DFT results

C in Fd$\bar{3}$m, cubic, $\mathrm{Fe_{C}}$, with the pure elements as reservoirs by rev-vdW-DF2 with HSE06 band edges (remark: not converged with the cell's size; not checked against measurements) → formation energy with Fermi level in mid gap 6.18 eV, most stable charge with Fermi level in mid gap 0.00 e
rhombohedral Sb2Te3 in R-3m, interstitial Al, with the pure elements as reservoirs by r²SCAN+rVV10 with HSE06 band edges (remark: an unsure finite-size correction; a lower state may be missing; not checked against measurements) → formation energy with Fermi level in mid gap 0.36 eV, most stable charge with Fermi level in mid gap 1 e
h-BN, $\mathrm{Mg_{i}}$, with the pure elements as reservoirs by HSE06 (remark: a lower state may be missing; not checked against measurements) → formation energy with Fermi level in mid gap 3.02 eV, most stable charge with Fermi level in mid gap 2 e, formation energy with Fermi level at valence band top (charge +2) -2.49 eV, formation energy with Fermi level at valence band top (charge +1) 1.39 eV, formation energy with Fermi level at valence band top (charge 0) 5.79 eV
Si2ON2 in Cmc21, Ir on Si's site, with the pure elements as reservoirs by r²SCAN with HSE06 band edges (remark: not converged with the cell's size; not checked against measurements) → formation energy with Fermi level in mid gap 8.54 eV, most stable charge with Fermi level in mid gap 0.00 e
rhombohedral LiNbO$_3$ in R3c, rhombohedral, $\mathrm{Ni_{i}}$, with the pure elements as reservoirs by HSE06 (remark: a lower state may be missing; a hybrid suits this metal reservoir poorly; not checked against measurements) → formation energy with Fermi level in mid gap -0.89 eV, most stable charge with Fermi level in mid gap 2 e, formation energy with Fermi level at valence band top (charge +4) -9.26 eV, formation energy with Fermi level at valence band top (charge +3) -7.72 eV, formation energy with Fermi level at valence band top (charge +2) -6.12 eV, formation energy with Fermi level at valence band top (charge +1) -1.72 eV
bromellite (BeO), $\mathrm{Cu_{i}}$, with the pure elements as reservoirs by HSE06 (remark: a lower state may be missing; not checked against measurements) → formation energy with Fermi level in mid gap 7.86 eV, most stable charge with Fermi level in mid gap 1 e, formation energy with Fermi level at valence band top (charge +3) 0.85 eV, formation energy with Fermi level at valence band top (charge +2) 0.96 eV, formation energy with Fermi level at valence band top (charge +1) 3.07 eV, formation energy with Fermi level at valence band top (charge -1) 17.72 eV
α-quartz GeO$_2$, $\mathrm{Cu_{i}}$, with the pure elements as reservoirs by r²SCAN with HSE06 band edges (remark: a lower state may be missing; not checked against measurements) → formation energy with Fermi level in mid gap 0.47 eV, most stable charge with Fermi level in mid gap 1 e
B-Ta$_2$O$_5$, $\mathrm{Sb_{Ta}}$, with the pure elements as reservoirs by HSE06 (remark: a hybrid suits this metal reservoir poorly; not checked against measurements) → formation energy with Fermi level in mid gap 5.75 eV, most stable charge with Fermi level in mid gap 0.00 e, formation energy with Fermi level at valence band top (charge +2) 4.83 eV, formation energy with Fermi level at valence band top (charge +1) 5.12 eV, formation energy with Fermi level at valence band top (charge 0) 5.75 eV, formation energy with Fermi level at valence band top (charge -2) 13.40 eV
m-ZrO$_2$, $\mathrm{Ag_{i}}$, with the pure elements as reservoirs by HSE06 (remark: a lower state may be missing; not checked against measurements) → formation energy with Fermi level in mid gap 3.97 eV, most stable charge with Fermi level in mid gap 1 e, formation energy with Fermi level at valence band top (charge +3) -1.56 eV, formation energy with Fermi level at valence band top (charge +2) -0.27 eV, formation energy with Fermi level at valence band top (charge +1) 1.33 eV, formation energy with Fermi level at valence band top (charge -1) 10.62 eV
HfZrO4 in Cmmm, Pb on Zr's site, with the pure elements as reservoirs by rev-vdW-DF2 with HSE06 band edges (remark: not checked against measurements) → formation energy with Fermi level in mid gap 8.22 eV, most stable charge with Fermi level in mid gap 0.00 e
3C-SiC, Mn substitutional on C, chemical potentials referenced to the elemental phases by r²SCAN with HSE06 band edges (remark: not checked against measurements) → formation energy with Fermi level in mid gap 4.71 eV, most stable charge with Fermi level in mid gap 2 e
wurtzite CdSe, $\mathrm{Cr_{Cd}}$, with the pure elements as reservoirs by rev-vdW-DF2 with HSE06 band edges (remark: not checked against measurements) → formation energy with Fermi level in mid gap 1.15 eV, most stable charge with Fermi level in mid gap 1 e